Computed values

Calculations on orthorhombic ordered Ba1.5Sr1.5Mg [Immm] with PET-OMAD-S (machine-learned potential) yield a shear modulus (VRH average) of 8.31 GPa, a VRH-averaged elastic modulus E of 20.10 GPa, a Voigt-Reuss-Hill Poisson ratio ν_VRH of 0.209, a longitudinal wave velocity of the polycrystalline aggregate of 2.646 km s⁻¹, a transverse sound velocity v_t of the polycrystalline aggregate of 1.604 km s⁻¹ and a Debye temperature (elastic) of 146.8 K.
With DFT-HSE06, we obtain for triclinic La4O12ScY3 [P-1] a calculated band gap E_g of 6.14 eV.
With TPSS, we obtain for filled skutterudite P12Ru4Y (remark: doubtful: it includes the strain energy of another functional's geometry) a ΔE_f of -0.61 eV/atom.
Calculations on tetragonal Al6IrLa [P4/mmm] with DFT-HSE06 yield a density of states within about 0.4 eV of the Fermi energy of 0.265 states/eV per atom.
Calculations on a neutral tantalum-site vacancy (site 4 of 4) in cubic RuTa15 [Pm-3m] (cell size N_atoms = 32) with DFT-r2SCAN yield a largest displacement magnitude among host-lattice atoms of 0.180 Å.
With DFT-HSE06, we obtain for a neutral iridium-site vacancy (site 3 of 3) in monoclinic Ir3Rh [C2/m] (supercell of 32 atoms, under iridium-rich conditions) (remark: doubtful: it includes the strain energy of another functional's geometry) an E_f of 2.25 eV.
With DFT-HSE06, we obtain for a neutral palladium-site vacancy (8-fold site) in trigonal Bi2Pd4Sb2Sr3 [P-3m1] (relative to the pure elements, supercell of 44 atoms) (remark: doubtful: it includes the strain energy of another functional's geometry) an E_f of 1.05 eV.
With DFT-r2SCAN, we obtain for the (10-10) facet of trigonal Cd6S2Se3Te [P31m] (19.3-Å-thick slab) an electron affinity of 4.34 eV.
Calculations on mercury incorporated on the indium sublattice in monoclinic AlGaInN3 [Cc] (substituted fraction x = 1/6) with DFT-HSE06 (remark: doubtful: it includes the strain energy of another functional's geometry) yield a substitution energy of 3.86 eV.
Calculations on an atomically thin sheet of monoclinic Pt2Se10Sn2Ti [C2/m] (2-layer stack) with optPBE-vdW yield a valence band maximum below the vacuum level of 5.72 eV.
With HSE06+D3(BJ), we obtain for trigonal AlGa9In14Se24 [P31m] a calculated widest DOS gap near the Fermi level E_F of 1.273 eV and a calculated electronic gap between occupied and empty levels of 1.273 eV.
Calculations on the (010) surface of YWN3 [Pmc21] (17.7 Å film) with DFT-r2SCAN yield a valence band maximum below the vacuum level of 5.03 eV.
Calculations on the (100) surface of AgPSe [Pnma] (6.1 Å film) with r2SCAN+SOC yield a WF of 4.59 eV.
Calculations on the (100) facet of tetragonal AsLaPdRhSb [P4/nmm] (17.9-Å-thick slab) with DFT-r2SCAN yield a surface energy σ of 1.08 J/m^2.
With r2SCAN+SOC, we obtain for a neutral selenium-site vacancy in orthorhombic Hg3S2Se2Zn [Pmm2] (relative to the pure elements, supercell of 32 atoms) (remark: doubtful: it includes the strain energy of another functional's geometry) an E_f of 1.57 eV.
Calculations on selenium incorporated on the sulfur sublattice (site 2 of 3) in enargite-type Cu3S4Sb (substituted fraction x = 1/16) with SOGGA11 yield a density of states within about 0.4 eV of the Fermi energy of 0.282 states/eV per atom.